With DFT-PBEsol, we obtain for the Au_Ta× defect (site 1 of 2) in AuTa₄C₂P in P-6m2, hexagonal (32-atom cell, from the pure elements) a formation energy of 5.6 eV. With r²SCAN+SOC, we obtain for the Va_Pt× defect (4-fold site) in Pt₄Sr₂Si₃ in C2, monoclinic (36-atom cell, from the pure elements) (remark: doubtful: it includes the strain energy of another functional's geometry) a formation energy of 1.8 eV.